Density: theory against experiment

### Sm4Ge3S12 (R3c)
| source | value | notes |
|---|---|---|
| measured | 4.73 g/cm³ | rhombohedral R3c, X-ray density |
| DFT (r2SCAN) | 4.7 g/cm³ | calculated |

### Fe2Mo2O7(SeO3)2·H2O (C2/c)
| source | value | notes |
|---|---|---|
| measured | 4.223 g/cm³ | calculated from cell, X-ray diffraction |
| r²SCAN+U | 4.19 g/cm³ | calculated |

### K2FeO4 (Pnma)
| source | value | notes |
|---|---|---|
| measured | 2.829 g/cm³ | - |
| hybrid DFT (HSE06) | 2.78 g/cm³ | calculated |
| r²SCANh | 2.91 g/cm³ | calculated |
| DFT (r2SCAN) | 2.89 g/cm³ | calculated |
| r²SCAN+U | 2.89 g/cm³ | calculated |

### cubic perovskite BaMoO3
| source | value | notes |
|---|---|---|
| measured | 7.079 g/cm³ | perovskite type, X-ray cell volume |
| measured | 7.08 g/cm³ | cubic perovskite, theoretical density |
| DFT (r2SCAN) | 7.01 g/cm³ | calculated |
| DFT (PBE) | 6.954 g/cm³ | calculated |
| vdW-DF3-opt2 | 7.12 g/cm³ | calculated |
| DFT (PBEsol) | 7.237 g/cm³ | calculated |
| r²SCAN+rVV10 | 7.07 g/cm³ | calculated |